Computed values

compound & system & method & remark & result \\
\hline
AlCl3 on fluorinated monoclinic ZrO2(-111) with 18.0 F/nm² & coverage 0.75 per nm², intact & r2SCAN+rVV10 & the surface is metastable, as it has a lower form; a bond of the surface opens & shortest bond from adsorbate Cl to surface Zr 2.72 Å; shortest bond from adsorbate Al to surface F 1.76 Å; largest adsorption-induced change in Al-Cl bond length 0.151 Å \\
HCl adsorbed on bare ZrN(100) & coverage 0.73 per nm², reacted: split into Cl (on Zr) and H (on Zr), 1 Cl-H bond opened & r2SCAN+rVV10 & the program warned about an electronic state & shortest bond from adsorbate Cl to surface Zr 2.47 Å; shortest bond from adsorbate H to surface Zr 1.93 Å \\